Compound  Space group  System  Method  Remark  Result
La2 O6 Sn1 Sr1  P21/c, monoclinic  (001) surface plane, 9.0 Å film  N12  doubtful: it includes the strain energy of another functional's geometry  surface formation energy 0.81 J m-2
Cd3 Mg1 S2 Se2  R3m, rhombohedral  (11-20) surface plane, 8.4 Å film  r²SCAN  -  electron affinity 3.97 eV